Hf₂RbCs₃O₆ (Ama2) was studied in r2SCAN, where its D_calc equals 6.18 g/cc, its ΔE vs. competing phases equals 4 meV/atom and its cohesion energy equals 5.41 eV atom⁻¹.